DFT results

hexagonal FeInO₃, calculated at 600 K / r2SCAN+U / 100 × F_cubic/F_harmonic at classical thermal displacements: 22 / four-phonon percentage of the total scattering rate of heat-carrying phonons: 7 / Wigner coherence term as a percentage of total κL: 5
tetragonal tantalum oxyphosphate [P4/n, No. 85], calculated at 600 K / r2SCAN / 100 × F_cubic/F_harmonic at classical thermal displacements: 17 / four-phonon percentage of the total scattering rate of heat-carrying phonons: 20 / Wigner coherence term as a percentage of total κL: 7